{"compound": "rutile TiO2", "space_group": "P42/mnm", "system": "Mn on Ti's site, net spin 4 μB at charge -1 and 5 μB at charge -2", "method": "HSE", "remark": "the carrier changes its orbital on the way; depends on the cell's size; the host also self-traps holes; such barriers missed their lab check, and real ones can be far lower", "Marcus barrier for hole capture in charge state -2 [eV]": 0.25}
{"compound": "lone Ag adatom at a step of Rh(100) whose edge runs along a close-packed row", "method": "GGA-PBEsol", "remark": "the same calculation in r2SCAN+rVV10 missed its lab check on barriers", "Ea for hopping on the upper terrace [eV]": 0.512, "activation energy for adatom hopping along the foot of the step [eV]": 0.332, "downhill hopping barrier across the step, from the upper edge [eV]": 0.760, "ΔEES for the hopping mechanism, ETS(descent) − ETS(terrace) [eV]": 0.271}
{"compound": "amorphous mixed oxide of indium, gallium and zinc in the atomic proportions 1:3:2", "system": "O atom (bonded to 2 In, 1 Ga and 1 Zn; 2.63 Å from the defect) at interstitial H (charge +1; as a hydroxyl; nearest metals Ga at 2.4 Å, In at 2.5 Å, In at 2.5 Å, Zn at 2.7 Å and Ga at 2.9 Å)", "method": "LAK on r2SCAN geometries", "remark": "such values missed their lab check; a learned potential made the glass", "¹⁷O quadrupolar coupling constant C_Q [MHz]": -2.60}
{"compound": "amorphous mixed oxide of indium, gallium and zinc in the atomic proportions 5:1:6", "system": "In atom (bonded to 6 O; 2.65 Å from the defect) at interstitial H (charge +1; as a hydroxyl; nearest metals Ga at 2.4 Å, In at 2.6 Å, Zn at 2.9 Å, In at 3.1 Å and In at 3.2 Å)", "method": "r²SCAN", "remark": "not checked against measurements; a learned potential made the glass; without the cell's charged background, about 0.2 eV higher per unit of positive charge; with the core hole its sign may differ", "initial-state In 1s core-level shift (CLS) from the mean In binding energy in the defect-free film [eV]": -0.21, "In 1s binding energy shift in the initial-state approximation, relative to the same atom without the defect [eV]": -0.17}
{"compound": "the reaction SiH3CH3* → CH3* + SiH3* on Si-terminated PtSi(011) (axes b < a < c) precovered with 17.7 Pt per nm²", "system": "1.58 nm² cell", "method": "rev-vdW-DF2", "remark": "this method missed its lab check on clean surfaces' barriers; only an estimate, as no saddle converged; it binds differently on the clean surface", "transition-state energy relative to that on the clean surface, both referenced to the gas phase [eV]": -0.76}
{"compound": "Co/Si-terminated CoSi(100) with one Co atom 3.0 Å below the surface replaced by Rh", "method": "rev-vdW-DF2", "h_Rh above the clean-surface top atomic plane [Å]": -3.02, "off-site relaxation distance of rhodium [Å]": 0.02, "shortest Rh–Si distance [Å]": 2.38, "shortest Rh–Co distance [Å]": 2.71, "net charge on rhodium (Bader partitioning) [e]": -1.07, "max. host atom displacement [Å]": 0.12}
{"compound": "bare Si(100), with buckled dimers (p(2×2))", "system": "C atom (bonded to N and 2 C; one of 2 alike) of intact adsorbed benzotriazole, coverage 0.85 per nm²", "method": "PBEsol ΔSCF on r2SCAN+rVV10 geometries", "remark": "not checked against measurements; less sure, as electrons probably drifted into a level that the hole pulls down", "core-level C 1s binding-energy shift (relative to C bonded to N and 2 C in gaseous benzotriazole, a mean over 2 such atoms) [eV]": -0.55}
{"compound": "Cu substituting for Ta at the (10-12) twin boundary in WC-type TaN", "system": "one solute atom per 0.69 nm²", "method": "r²SCAN", "remark": "not checked against measurements", "Rice-Wang strengthening energy per solute atom (positive = strengthening, negative = embrittling), solute in its most stable site on either fracture surface [eV]": -1.28, "W_sep(segregated) − W_sep(clean), solute at the lowest-energy site on either fracture surface [J/m²]": -0.30, "ΔE_seg,surf vs substitutional site in bulk TaN, most stable site on either fracture surface, negative if bound [eV]": -3.18}
{"compound": "SiH(NMe2)3 adsorbed on bare bixbyite In2O3(111)", "system": "non-dissociative adsorption, θ = 0.56 nm⁻²", "method": "r2SCAN+rVV10", "remark": "at best metastable, as a reacted form is lower in r2SCAN+rVV10", "shortest interfacial N-In bond, adsorbate N to substrate In [Å]": 2.44, "largest adsorption-induced change in Si-N bond length [Å]": 0.062, "largest adsorption-induced change in C-N bond length [Å]": 0.040}
{"compound": "HCl adsorbed on Al-terminated θ-CuAl2(001) precovered with 19.2 H per nm²", "system": "1.46 nm² cell", "method": "RPBE//rev-vdW-DF2", "remark": "the same calculation in rev-vdW-DF2 missed its lab check on clean surfaces; an adsorbed state may be short-lived", "ΔE_ads relative to the clean surface (positive = weaker adsorption) [eV]": 0.08}
{"compound": "reaction Ni(dmap)2* → Ni(CH3N(CH3)CHCH(CH3)O)(dmap)* + H* on Ni/Si-terminated NiSi(111) precovered with 3.9 CH3 per nm²", "system": "1.54 nm² cell, dmap: 1-dimethylamino-2-propoxide", "method": "harmonic transition-state theory on rev-vdW-DF2", "remark": "this method missed its lab check on clean surfaces' barriers; a bond is so stretched that an adsorbate may be little more than its pieces; the layer rearranges into a higher form than its reference, and a lower one may exist; may be too fast, as any rise to the separated fragments isn't counted", "log10(kf/s⁻¹) at 200 °C": -6.9, "log10(kf/s⁻¹) at 300 °C": -3.3, "log10(kf/s⁻¹) at 400 °C": -0.8}
{"compound": "Ga7AlAs8", "space_group": "F-43m", "system": "interstitial Ta, an ordered alloy", "method": "r²SCAN", "remark": "the spin is unsure; a lower state may be missing", "unpaired electron count at charge +2": 3, "unpaired electron count at charge +1": 2, "unpaired electron count at charge 0": 1, "μ_Ta in the PAW sphere at defect charge state q = +2 [Bohr magnetons]": 1.45, "μ_Ta in the PAW sphere at defect charge state q = +1 [Bohr magnetons]": 0.98, "μ_Ta in the PAW sphere at defect charge state q = 0 [Bohr magnetons]": 0.52}